With r2SCAN, we obtain for a (100)-oriented Rh₂Sc₃Y₂ surface [No. 12] (terminated by half a plane of Sc, with Sc and YRh beneath) a workfunction of 3.26 eV.
With r2SCAN, we obtain for the (103) surface of HoIr2Si2 [I4/mmm] (ending in Ir over Si) a workfunction of 4.39 eV.